According to HSE, Ag2ScMg (#225) has a formation energy of -0.3 eV per atom. According to HSE, Ni7Mn (#225) has a compression modulus of 157 GPa. At the HSE06+D3 level, Mg2Sc2S2Se3 (P-3m1) shows a calculated energy band gap of 2.2 eV. According to DFT-LDA, beta-TiBr3 (P63/mcm) (at 3 GPa) has a magnetic moment per atom of 0.0 μB/atom. According to vdW-DF-C09, Sr4O3 (#215) has a formation energy of -2.5 eV per atom. At the SevenNet-0+D3(BJ) (machine-learned potential) level, Sb2Ti4O11 (C2/m) shows a mean atomic volume of 12 A^3/atom. According to HSE, ScZrRuPt (F-43m) has an electronic DOS in a window of about ±0.2 eV centered on the Fermi energy of 0.611 states/eV per atom and an average vF of 4.938 10⁵ m/s. At the r²SCAN level, Pb4Se2STe (#8) (remark: doubtful) shows a hole conductivity effective mass (directional harmonic mean) of 0.152 mₑ. According to OFR2, InGa3NAs3 (Pm) has an electronic DOS in a window of about ±0.2 eV centered on the Fermi energy of 0.044 states/eV per atom. At the SevenNet-l3i5 (machine-learned potential) level, In2Ag2SeS3 (#5) (biaxially strained by +1% in the (001) plane) shows a lowest Γ-point phonon frequency excluding acoustic modes (imaginary reported as negative) of 34.47 cm-1. According to r²SCAN, KCsAsH (#156) (using the CsKPH cell parameters) has a lowest Γ-point phonon frequency excluding acoustic modes (imaginary reported as negative) of 59.13 cm-1. At the r²SCAN level, Sr4Te3 (#166) (external pressure of 1.5 GPa) shows a volume change of -4.904 %.